Computed values

a-(SnO2)0.889(In2O3)0.111 was studied in r²SCAN+rVV10 (remark: a learned potential made the glass), where its density equals 6.54 g/cm³. Within r²SCAN+rVV10, a-Hf0.64Al0.36O1.301N0.346 (remark: a learned potential made the glass) is found to have a density of 7.88 g/cm³. Within r²SCAN+rVV10, a-(HfO2)0.817(Ta2O5)0.183 (remark: a learned potential made the glass) is found to have a density of 9.126 g/cm³, a Young's modulus of 140.239 GPa, a mean coordination of the cations of 6.391, a mean bond length of 2.073 Å and a formation energy of -3.498 eV/atom. amorphous W76P24 was studied in DFT-r2SCAN (remark: a learned potential made the glass), where its density equals 15.9 g/cm³.